First-principles data

RPBE on r2SCAN geometries run on Si(100)-(2×1) with Br-saturated dimers (1 Br on each dimer Si), one impact of a neutral 35 eV Ar atom, perpendicular impact 0.1 Å from the topmost atom (Br), trajectory 0.10 Å from Br at +2.1 Å relative to the top and 0.70 Å from Si at the top, substrate T = 0 K (remark: not checked against measurements; one trajectory, not a mean) finished: lasting energy change (of the relaxed slab and whatever left it, at rest, over the untouched slab and the free projectile) = 1.81 eV
PBEsol on r2SCAN geometries run on reconstructed amorphous Al2O3 with F, one impact of a neutral 25 eV Ar atom, perpendicular impact 0.1 Å from the topmost atom (F), trajectory 0.07 Å from F at +1.3 Å relative to the top and 0.98 Å from Al at the top, substrate T = 0 K (remark: not checked against measurements; one trajectory, not a mean; a learned potential made the glass) finished: lasting energy change (of the relaxed slab and whatever left it, at rest, over the untouched slab and the free projectile) = 1.41 eV
PBEsol on r2SCAN geometries run on reconstructed, unterminated β-Si3N4(0001) slab, one impact of a neutral 25 eV Cl atom, impinging along the normal, 0.1 Å from the highest Si atom, its line 0.10 Å from an Si 0.6 Å down from the top and 1.66 Å from an N at the top, 0 K slab (remark: not checked against measurements; one trajectory, not a mean) finished: lasting energy change (of the relaxed slab holding the Cl and whatever left it, at rest, over the untouched slab and the free projectile) = -0.79 eV
DFT (r2SCAN) run on Ge(100)-(2×1) with Cl-saturated dimers (1 Cl on each dimer Ge), one impact of a neutral 25 eV Ar atom, normal-incidence trajectory, lateral offset 0.71 Å from Ge (2.6 Å below top) and 1.29 Å from Ge (4.0 Å below top), T = 0 K (remark: not checked against measurements; one trajectory, not a mean) finished: lasting energy change (of the relaxed slab and whatever left it, at rest, over the untouched slab and the free projectile) = 2.12 eV
PBEsol on r2SCAN geometries run on pristine amorphous InGaZnO4 surface, one impact of a neutral 15 eV Ar atom, normally incident, aim offset 0.1 Å from the highest In atom, line passing O (at the top) at 1.69 Å and In (1.2 Å below the top) at 0.10 Å, slab 0 K (remark: not checked against measurements; one trajectory, not a mean; a learned potential made the glass) finished: lasting energy change (of the relaxed slab and whatever left it, at rest, over the untouched slab and the free projectile) = 0.73 eV
PBEsol on r2SCAN geometries run on bare Si0.5Ge0.5(100)-p(2×2) with asymmetric dimers, one impact of a neutral 25 eV Ar atom, incident along the normal, aimed at a point 0.1 Å from the highest atom, which is Ge, on a line that passes 0.09 Å from Ge at the top and 1.84 Å from Ge 1.7 Å below the top, slab at 0 K (remark: not checked against measurements; a longer run might end differently; one trajectory, not a mean) finished: lasting energy change (of the relaxed slab and whatever left it, at rest, over the untouched slab and the free projectile) = 2.88 eV